Calculated properties

| Formula | Space group | Theory | Result |
|---|---|---|---|
| TaMo9 | P21/m | DFT (r2SCAN) | mean Bader charge (Ta) 0.61 e; mean Bader charge (Mo) -0.07 e |
| monoclinic GeSe₄Sr₂ | P2₁ | r2SCAN+rVV10 | mean Bader charge (Sr) 1.54 e; mean Bader charge (Ge) 1.02 e; mean Bader charge (Se) -1.02 e |